Computed values

When orthorhombic Li9BiSb2 (No. 71) ((001) plane strained biaxially by +1.5%) is calculated with DFT-PBEsol (remark: doubtful), the mean electron effective mass is 0.36 m_e.
We ran vdW-DF-C09 on tetragonal AgAlGeS4 (No. 82) (under uniaxial strain of -1% in the [001] direction) (remark: doubtful) and found that its mean electron effective mass is 0.90 m_e.
We ran WC on rhombohedral CrGaB2O6 (No. 148) (remark: doubtful) and found that its mean electron effective mass is 3.90 m_e.
We ran DFT-PBEsol on monoclinic Cd5BeS3Te3 (No. 8) and found that its mean electron effective mass is 0.11 m_e.
When triclinic C14H12N2S4 (No. 2) is calculated with DFT-r2SCAN (remark: doubtful), the mean electron effective mass is 2.20 m_e.
When triclinic C8H12O4 (No. 2) (under 8 GPa) is calculated with optB88-vdW, the mean electron effective mass is 2.73 m_e.
We ran DFT-HSE06 on monoclinic K2Ga2As3 (No. 14) (ε = +2.25% along [100], all other strain components zero) and found that its mean electron effective mass is 0.18 m_e.
We ran DFT-PBEsol on trigonal KZnCoH6 (No. 149) (under 5 GPa) and found that its mean electron effective mass is 1.25 m_e.
When monoclinic CBr3F3Si (No. 12) is calculated with r²SCAN+D3(BJ), the mean electron effective mass is 1.50 m_e.
When Ga7P3As4 (R3m) is calculated with DFT-r2SCAN, the mean electron effective mass is 0.18 m_e.
We ran DFT-PBEsol on orthorhombic Y3InS6 (No. 36) (under uniaxial strain of -0.75% in the [100] direction) and found that its mean electron effective mass is 0.80 m_e.
We ran DFT (LDA) on orthorhombic Ga2BPAs2 (No. 44) ((001) plane strained biaxially by +1%) and found that its mean electron effective mass is 0.31 m_e.
When monoclinic LiLu2NbO6 (No. 14) ((010) plane strained biaxially by -0.8%) is calculated with DFT-PBEsol, the mean electron effective mass is 1.17 m_e.
We ran r²SCAN+D3(BJ) on triclinic C18H14O2Se2 (No. 2) ((010) plane strained biaxially by +1.5%) (remark: doubtful) and found that its mean electron effective mass is 1.28 m_e.
When trigonal RbNiO6I (No. 149) (under 1.5 GPa) is calculated with PBEsol+U, the mean electron effective mass is 2.71 m_e.
When monoclinic Mg2Cu4SiGeS6Se2 (No. 8) (under 15 GPa) is calculated with LAK, the mean electron effective mass is 0.46 m_e.
We ran r²SCAN+rVV10 on triclinic C4H5BrClN3 (No. 2) (under 1.5 GPa) (remark: doubtful) and found that its mean electron effective mass is 3.91 m_e.
We ran GLLB-SC on delafossite copper gallium oxide (under uniaxial strain of +1.5% in the [11-20] direction) and found that its mean electron effective mass is 0.44 m_e.
We ran v2-sregTM on monoclinic Cs3NaAu2Sb2 (No. 6) and found that its mean electron effective mass is 0.52 m_e.
When orthorhombic carbon diselenide (CSe2) (No. 64) (under 3 GPa) is calculated with DFT-r2SCAN, the mean electron effective mass is 0.72 m_e.
When NiAs-type MgTe (P63/mmc) (+4.5% biaxial strain in the (0001) plane) is calculated with M06-SX, the mean electron effective mass is 0.27 m_e.
We ran r²SCAN+SOC on rhombohedral Pb4CdS2Se3 (No. 166) (keeping the Pb4MgS2Se3 lattice) (remark: doubtful) and found that its mean electron effective mass is 0.11 m_e.
We ran DFT-r2SCAN on Cd3S2Se (R3m) and found that its mean electron effective mass is 0.13 m_e.
We ran DFT-r2SCAN on orthorhombic HgMg4S3Se2 (No. 44) and found that its mean electron effective mass is 0.28 m_e.
When Hf4Rh4Sb3As (P-43m) (on the lattice of Ti4Rh4Sb3As) is calculated with DFT-r2SCAN (remark: doubtful: two programs disagree under PBEsol), the mean electron effective mass is 0.86 m_e.
We ran BLYP on K2NiF4-type rubidium tetrafluorozincate and found that its mean electron effective mass is 0.50 m_e.
We ran PBEsol+D3(BJ) on orthorhombic C4H6S2 (No. 43) (remark: doubtful: it relaxed to a cell whose proportions differ from the given one's by over 8%) and found that its mean electron effective mass is 1.22 m_e.
When orthorhombic PbSnS2 (No. 38) (keeping the PbSnSe2 lattice) is calculated with r²SCAN+rVV10, the mean electron effective mass is 0.20 m_e.
We ran MS1 on tetragonal KAgH3 (No. 139) and found that its mean electron effective mass is 0.23 m_e.
When monoclinic CaIn2I4 (No. 12) is calculated with HSEsol, the mean electron effective mass is 0.60 m_e.
When cubic Pb3ZnTe4 (No. 215) is calculated with mBJ, the mean electron effective mass is 0.30 m_e.
We ran HSE06+D3(BJ) on triclinic C5H7N11O6 (No. 2) (under 2 GPa) (remark: doubtful: the cell isn't fully relaxed) and found that its mean electron effective mass is 4.63 m_e.